PBEsol at r2SCAN's lattice gives an interstitial H atom paired with an interstitial H atom in rutile (TiO₂) (charge +2, C1 symmetry, local vibrational mode: the 2nd highest of 4, mainly a stretch of O-H) (remark: the perfect host has unstable modes in r2SCAN) a harmonic vibrational frequency of 3280 1/cm.
r2SCAN gives polar orthorhombic (Pca21) HfO2 with Ba on 3.12% of the cation sites and compensating vacancies on 1.56% of the O sites ((001) film at +1% biaxial strain, one quasi-random Hf31BaO63 cell, single domain, axis 1 the long one and 3 along the polarization as counted from fluorite) (remark: not checked against measurements) a stiffness matrix element C11 of 293 GPa, a stiffness matrix element C22 of 365 GPa, a stiffness matrix element C33 of 366 GPa, a stiffness matrix element C23 of 112 GPa, a stiffness matrix element C13 of 79 GPa and a stiffness matrix element C12 of 97 GPa.
ωB97M-V/SMD//B3LYP-D4 gives the wet-etch step in which aqueous OH⁻ breaks the Ga-P bond of the GaP cluster model Ga(OH)₂(H₂O)-PH₂ (no further explicit waters, etchant at 1 mol/L, hydrolysis) (remark: this method missed its lab check; includes the metal's uptake of water; the metal may hold too few waters; with so few waters the separated reactants lie too high, so the etchant seems too reactive) a ΔG of the reactant complex vs. separated reactants (25 °C) of -93.9 kJ/mol, a G(TS) − G(separated reactants) at 25 °C for forming Ga-O, breaking Ga-P and transferring H of 0.6 kJ/mol and a Gibbs free energy of the product complex relative to the separated reactants at 25 °C of -105.9 kJ/mol.
harmonic transition-state theory on RPBE//rev-vdW-DF2 predicts that the reaction Hf(N(CH3)2)2* → Hf(N(CH3)2)* + N(CH3)2* on Si-terminated HfSi(210) (axes b < c < a) (remark: the saddle has no imaginary mode on a rigid slab) has a log10 k_fwd (s⁻¹) at 200 °C of -1.7, a log10 k_fwd (s⁻¹) at 300 °C of 0.9, a log10 k_fwd (s⁻¹) at 400 °C of 2.8 and a log10 of the reverse reaction rate per site in s⁻¹ at unit coverages and 300 °C of 8.6.
rev-vdW-DF2 predicts that the fragmentation of adsorbed SiF₄ into adsorbed SiF₃ and one fluorine adatom on the Si-terminated (112) face of tetragonal MoSi₂ with silicon predeposited at an areal density of 7.3 atoms/nm² (simulation cell of 1.24 nm² in the surface plane) (remark: this method missed its lab check on clean surfaces' barriers; the surface itself rearranges; the layer rearranges into a lower form than its reference; the search may have missed a lower arrangement of the layer) has an activation barrier for the back reaction starting from separately adsorbed products of 1.22 eV.
HSE06 on r2SCAN geometries gives an O atom (bonded to 1 In, 1 Ga and 2 Zn at 1.84 to 2.13 Å) in amorphous InGaZnO_x (In/Ga/Zn molar ratio 3/1/2) (quenched, defect-free, sample ID 2) (remark: such values missed their lab check; a learned potential made the glass) a ¹⁷O quadrupole coupling constant (C_Q) of -2.32 MHz.
transition-state theory on rev-vdW-DF2//r2SCAN+rVV10 gives the reaction Mo(MeCp)(CO)2(NO) → O* + C8H7MoNO2* (Mo(MeCp)(CO)2(NO) = dicarbonyl(methylcyclopentadienyl)(nitrosyl)molybdenum) at a full inhibitor layer of acetylacetone (enol) (bound by Hacac → C5H7O2* + ½ H2; 3.3 per nm²), less one molecule per cell, on pristine Mo(110) (1.54 nm² surface unit cell, gas-phase pressure of 10 Pa) (remark: not checked against measurements; a spectator ligand has slipped on or left its metal; from a constrained structure, not a true saddle; with estimated vibrations) a log10 of the first-order rate constant for reaction of the adsorbed species, in s⁻¹, at 250 °C of 11.3.
r2SCAN-D4//ωB97X-D3(BJ) gives the SiBr + Cl channel of gas-phase SiClBr dissociation (remark: not checked against measurements) a bond dissociation energy D_0 of 4.38 eV.
r2SCAN+rVV10//rev-vdW-DF2 gives the reaction 4 RuSi(s) + Si2H6(g) → 2 Ru2Si3(s) + 3 H2(g) (remark: not checked against measurements) a reaction energy without zero-point or thermal corrections of -1.47 eV, a free energy change of the reaction at 200 °C, 1 bar of each gas of -2.40 eV, a free energy change of the reaction at 300 °C, 1 bar of each gas of -2.57 eV and a free energy change of the reaction at 400 °C, 1 bar of each gas of -2.75 eV.
LDA predicts that HfO₂ in the monoclinic P21/c phase (epitaxially strained to the (011) plane of the polar phase at -3% biaxial strain, in its own lowest-energy orientation) (remark: not checked against measurements) has a mean static dielectric constant at fixed strain of 18.4, a static permittivity normal to the film (at fixed strain, with its long axis at about 45° to the film's normal, its twofold axis in the film's plane and the normal within its acute angle) of 16.9, a mean high-frequency relative permittivity of 4.95, a lowest principal low-frequency permittivity at constant strain, electronic plus ionic of 14.8, a median principal value of the static relative permittivity tensor, constant strain of 18.2 and an ε_max^S (static, largest principal value) of 22.1.
harmonic transition-state theory on rev-vdW-DF2 predicts that the reaction tmm* → CH2C(CH)CH2* + H* on Al-terminated RuAl(100) (tmm: trimethylenemethane) (remark: this method missed its lab check on barriers) has a log10 k_fwd (s⁻¹) at 200 °C of -2.1, a log10 k_fwd (s⁻¹) at 300 °C of 0.5, a log10 k_fwd (s⁻¹) at 400 °C of 2.4 and a log10 of the reverse reaction rate per site in s⁻¹ at unit coverages and 300 °C of 5.6.
HSE06 predicts that the O-site N dopant in low-density a-InGaZnO₄ (5.53 g/cc) (threefold O site in the pristine host, with Ga at 1.86 Å, Zn at 1.96 Å and In at 2.11 Å) (remark: a learned potential made the glass; not checked against measurements, and a related check on crystals missed; one site in one model) has an O vacancy filling energy relative to ½N₂ (q = 0 empty, q = -1 filled, EF at the CBM, negative if exothermic) of 0.01 eV and an O vacancy filling energy relative to ½N₂ (q = +2 empty, q = -1 filled, EF at the CBM, negative if exothermic) of -0.14 eV.